We ran EAM (force field) on the (111) surface of Au3Cu (space group Pm-3m) (6.9 Å film) and found that its surface energy σ is 1.26 J/m². When the (110) surface of RbInS2 (space group I-42d) (10.4 Å film) is calculated with vdW-DF-C09 (remark: doubtful: it includes the strain energy of another functional's geometry), the surface energy σ is 0.51 J/m². When the (1 1 0) surface plane of MnNiAl₂ (space group No. 123) (9.9 Å slab) is calculated with DFT-PBE, the surface energy σ is 1.77 J/m². When the (010) surface of Ti2NbCN2 (space group Imm2) (6.4 Å film) is calculated with MACE-MPA-0 (machine-learned potential), the surface energy σ is 1.54 J/m².